First-principles data

According to transition-state theory on r2SCAN+rVV10 (no better than guessing on published processes), the initial uptake of HfCl4 after the inhibitor bis(dimethylamino)dimethylsilane (100 Pa; a full layer wherever it stays) on clean platinum (111) versus OH-terminated amorphous SiO<sub>2</sub> (4.1 OH/nm²) (precursor pressure of 10 Pa) (remark: this method missed its lab check on sticking probabilities; first steps on ideal surfaces, not a film's selectivity; one patch of a glass that a learned potential made; the slab has a lower form; this approach missed its lab check on selectivity; uptake on Pt(111) may be too high; uptake on SiO2 is rough) has a log10 of the uptake rate on Pt(111) over that on SiO2 (150 °C) of 0.0, a log10 of the uptake rate on Pt(111) over that on SiO2 (250 °C) of 0.2 and a log10 of the uptake rate on Pt(111) over that on SiO2 (350 °C) of 0.7.